Calculated properties

| compound | system | method | remark | shortest edge of the pseudocubic cell [Å] | middle edge of the pseudocubic cell [Å] | longest edge of the pseudocubic cell [Å] |
|---|---|---|---|---|---|---|
| V/N co-substituted tetragonal ZrO2 of space group P42/nmc, with V on 3.12% of cation sites and N on 1.56% of anion sites | zero stress, one Zr31VO63N special quasirandom structure (SQS) | HSE06 hybrid DFT | not checked against measurements | 5.072 | 5.072 | 5.203 |
| polar orthorhombic (Pca21) Hf0.5Zr0.5O2 with Zn on 3.12% of the cation sites and compensating vacancies on 1.56% of the O sites | clamped to the polar phase's (111) plane at 0% biaxial strain, in its own lowest orientation, one quasi-random Zr16Hf15ZnO63 cell | r2SCAN meta-GGA | not checked against measurements | 5.054 | 5.088 | 5.265 |